Calculated properties

* Co$_{2}$CaSrO$_{5}$ (No. 47): r²SCAN+rVV10 near-Fermi-level density of states (DOS, window half-width ≈ 0.2 eV) 0.426 states/eV per atom, spin polarization near the Fermi level -82.86 %, maximum spin magnetic moment on a single atom 2.420 μB
* LiInO (No. 123), (110) biaxial strain, ε = -1.6%: PBE+D3(BJ) near-Fermi-level density of states (DOS, window half-width ≈ 0.2 eV) 0.138 states/eV per atom
* cubic Laves phase Ni$_{2}$La: PBEsol near-Fermi-level density of states (DOS, window half-width ≈ 0.2 eV) 0.553 states/eV per atom
* TiTaNb2Ru4 (Amm2): PBEsol near-Fermi-level density of states (DOS, window half-width ≈ 0.2 eV) 0.932 states/eV per atom
* WC-type niobium nitride, (0001) biaxial strain, ε = +1.5%: SCAN near-Fermi-level density of states (DOS, window half-width ≈ 0.2 eV) 0.098 states/eV per atom, energy relative to the unstrained structure 11.13 meV atom⁻¹, average in-plane stress (σ$_{xx}$ + σ$_{yy}$)/2 (tensile > 0) 10.90 GPa
* L10 GaTi (No. 123): r2SCAN near-Fermi-level density of states (DOS, window half-width ≈ 0.2 eV) 0.629 states/eV per atom, ⟨v$_{F}$⟩ 4.657 10⁵ m/s
* MoTi$_{3}$N$_{2}$ (No. 44), uniaxial strain ∥ [010]: +1.5%: r2SCAN near-Fermi-level density of states (DOS, window half-width ≈ 0.2 eV) 0.685 states/eV per atom
* SnVS$_{2}$Se$_{2}$, ultrathin sheet: LDA near-Fermi-level density of states (DOS, window half-width ≈ 0.2 eV) 0.455 states/eV per atom, spin polarization near the Fermi level -1.31 %
* Au$_{3}$Sb (No. 187): r2SCAN near-Fermi-level density of states (DOS, window half-width ≈ 0.2 eV) 0.343 states/eV per atom
* CaZn2Sb2 (P-3m1), +3% biaxial strain in the (0001) plane, other dimensions held: PBE near-Fermi-level density of states (DOS, window half-width ≈ 0.2 eV) 0.055 states/eV per atom, energy relative to the unstrained structure 16.76 meV atom⁻¹, average in-plane stress (σ$_{xx}$ + σ$_{yy}$)/2 (tensile > 0) 2.951 GPa
* TiSeTe (No. 164), (0001) biaxial strain, ε = +2%: PBE+D3(BJ) near-Fermi-level density of states (DOS, window half-width ≈ 0.2 eV) 0.461 states/eV per atom, energy relative to the unstrained structure 5.508 meV atom⁻¹, average in-plane stress (σ$_{xx}$ + σ$_{yy}$)/2 (tensile > 0) 2.021 GPa
* Hf3TiC4 (P4/mmm): PBE near-Fermi-level density of states (DOS, window half-width ≈ 0.2 eV) 0.143 states/eV per atom
* InAuSbCl (No. 160), under 1.5 GPa: PBEsol near-Fermi-level density of states (DOS, window half-width ≈ 0.2 eV) 0.472 states/eV per atom, ⟨v$_{F}$⟩ 6.162 10⁵ m/s
* SbGaSe$_{2}$Te, ultrathin sheet: PBE near-Fermi-level density of states (DOS, window half-width ≈ 0.2 eV) 0.314 states/eV per atom
* D022 tantalum trialuminide (No. 139), uniaxial strain ∥ [001]: -2%: vdW-DF-C09 near-Fermi-level density of states (DOS, window half-width ≈ 0.2 eV) 0.151 states/eV per atom, ⟨v$_{F}$⟩ 3.387 10⁵ m/s, energy relative to the unstrained structure 5.375 meV atom⁻¹, σ$_{uniaxial}$ (tensile > 0) -5.502 GPa
* AlBNP (No. 156): r²SCAN+rVV10 near-Fermi-level density of states (DOS, window half-width ≈ 0.2 eV) 0.126 states/eV per atom
* Si3C2Ge (Imm2): PBEsol near-Fermi-level density of states (DOS, window half-width ≈ 0.2 eV) 0.134 states/eV per atom
* NiPd$_{5}$Ge$_{3}$ (No. 38), (001) biaxial strain, ε = -1.6%: PBEsol near-Fermi-level density of states (DOS, window half-width ≈ 0.2 eV) 0.232 states/eV per atom, energy relative to the unstrained structure 4.223 meV atom⁻¹, average in-plane stress (σ$_{xx}$ + σ$_{yy}$)/2 (tensile > 0) -2.965 GPa
* La3Pb7 (Cmmm): PBEsol near-Fermi-level density of states (DOS, window half-width ≈ 0.2 eV) 0.572 states/eV per atom
* W$_{5}$Nb$_{2}$ (No. 12), uniaxial strain ∥ [100]: +2%: r2SCAN near-Fermi-level density of states (DOS, window half-width ≈ 0.2 eV) 0.414 states/eV per atom, energy relative to the unstrained structure 5.641 meV atom⁻¹, σ$_{uniaxial}$ (tensile > 0) 4.942 GPa
* Zr3Ti3In2C2 (P4mm): LAK near-Fermi-level density of states (DOS, window half-width ≈ 0.2 eV) 0.580 states/eV per atom
* AlCuNiTi (No. 99): PBE (remark: doubtful) near-Fermi-level density of states (DOS, window half-width ≈ 0.2 eV) 0.784 states/eV per atom, ⟨v$_{F}$⟩ 3.681 10⁵ m/s
* In2Ag3Sn2 (C2/m): PBE+SOC near-Fermi-level density of states (DOS, window half-width ≈ 0.2 eV) 0.340 states/eV per atom
* Ti$_{2}$Mo$_{2}$CN$_{3}$ (No. 160), lattice parameters set to Zr$_{2}$Ti$_{2}$CN$_{3}$ values: TPSS near-Fermi-level density of states (DOS, window half-width ≈ 0.2 eV) 0.506 states/eV per atom
* NiSb (F-43m): LAK near-Fermi-level density of states (DOS, window half-width ≈ 0.2 eV) 0.815 states/eV per atom, ⟨v$_{F}$⟩ 7.036 10⁵ m/s
* VFe3N (P4/mmm), -1% biaxial strain in the (110) plane: LDA near-Fermi-level density of states (DOS, window half-width ≈ 0.2 eV) 1.027 states/eV per atom, spin polarization near the Fermi level 12.79 %, maximum spin magnetic moment on a single atom 2.130 μB
* InNiCo$_{2}$ (No. 139), +2.4% (001) biaxial strain, out-of-plane dimension fixed: PBE near-Fermi-level density of states (DOS, window half-width ≈ 0.2 eV) 1.371 states/eV per atom, ⟨v$_{F}$⟩ 2.168 10⁵ m/s, spin polarization near the Fermi level -73.94 %, maximum spin magnetic moment on a single atom 1.489 μB, energy relative to the unstrained structure 15.43 meV atom⁻¹, average in-plane stress (σ$_{xx}$ + σ$_{yy}$)/2 (tensile > 0) 7.483 GPa
* BaSn2P2 (I4/mmm), on the lattice of BaZn2P2: PW91 near-Fermi-level density of states (DOS, window half-width ≈ 0.2 eV) 0.346 states/eV per atom
* WNbS$_{4}$ (No. 187), +1.5% (0001) biaxial strain, out-of-plane dimension fixed: PBE near-Fermi-level density of states (DOS, window half-width ≈ 0.2 eV) 0.440 states/eV per atom
* SnSi$_{3}$C$_{2}$Ge$_{2}$ (No. 6), under 5 GPa: PBEsol near-Fermi-level density of states (DOS, window half-width ≈ 0.2 eV) 0.231 states/eV per atom
* MnFe2Ni3 (P4/mmm), -1.6% biaxial strain in the (001) plane: LDA near-Fermi-level density of states (DOS, window half-width ≈ 0.2 eV) 1.139 states/eV per atom, spin polarization near the Fermi level -9.49 %, maximum spin magnetic moment on a single atom 2.060 μB, energy relative to the unstrained structure 6.458 meV atom⁻¹, average in-plane stress (σ$_{xx}$ + σ$_{yy}$)/2 (tensile > 0) -6.823 GPa
* Nb$_{2}$Ti$_{2}$ZrN$_{5}$ (No. 160), uniaxial strain ∥ [0001]: -2.4%: PBEsol (remark: doubtful: the k-mesh, or the interpolation on it, may be too coarse) near-Fermi-level density of states (DOS, window half-width ≈ 0.2 eV) 0.420 states/eV per atom